## gaseous Nb(NH2)5, name: pentaamidoniobium
ωB97M-V//ωB97X-D3(BJ) results
Nb 4d component of the MO hosting the attached electron after geometry relaxation of the anion: 84 %
H 1s component of the MO hosting the attached electron after geometry relaxation of the anion: 12 %
residual weight of the relaxed anion's extra-electron orbital after projecting out the occupied free-atom shells: 4 %
root-mean-square radius of the excess electron's orbital at the optimized anion geometry: 1.4 Å